Computed values

HSE06 ΔSCF predicts that an As atom (bonded to 2 Ga at 2.42 to 2.49 Å and 1 In at 2.56 Å; 0.8 Å into the In0.5Ga0.5As from the interface) in a stack of Al2O3 on (110) In0.5Ga0.5As (remark: atoms' shifts narrowly missed their lab check; one small model of the interface; the alloy is an ordered stand-in) has an EB − ⟨EB⟩ for As 3d (average taken inside the In0.5Ga0.5As) of -0.54 eV.

r2SCAN ΔSCF predicts that interstitial Li in zinc-blende GaAs in F-43m (charge +1, atom: As with 4 Ga at 2.48 to 2.50 Å and 1 Li at 2.50 Å, 2.5 Å from the defect) (remark: such values missed their lab check; one k-point can split like atoms by about 0.3 eV) has an As 3d binding energy shift with respect to the pristine bulk of 0.35 eV, an initial-state contribution to the As 3d core-level shift relative to the perfect crystal of 0.36 eV and a screening contribution to the As 3d binding-energy shift with respect to the pristine crystal of -0.01 eV.

r2SCAN ΔSCF predicts that the complex formed by a substitutional As dopant and a substitutional P dopant in diamond-cubic Ge (at the measured lattice, charge 0, atom: As with 3 Ge at 2.47 Å, part of the defect) (remark: such values missed their lab check; one k-point can split like atoms by about 0.3 eV) has an As 3d core-level binding energy shift relative to substitutional As on the Ge site in charge state +1 of -0.99 eV, an initial-state contribution to the As 3d core-level shift relative to substitutional As on the Ge site in charge state +1 of -1.06 eV and an As 3d XPS shift due to final-state effects (referenced to arsenic substituting for germanium in the +1 charge state) of 0.07 eV.

r2SCAN ΔSCF gives the complex formed by a substitutional As impurity at the N site and a vacancy on the N sublattice in wurtzite GaN in P63mc, hexagonal (charge +3, atom: As with 4 Ga at 2.24 to 2.32 Å, part of the defect) (remark: such values missed their lab check) an As 3d core-level binding energy shift relative to substitutional As on the Ga site in charge state +2 of -3.61 eV, an initial-state contribution to the As 3d core-level shift relative to substitutional As on the Ga site in charge state +2 of -3.52 eV and an As 3d XPS shift due to final-state effects (referenced to arsenic substituting for gallium in the +2 charge state) of -0.09 eV.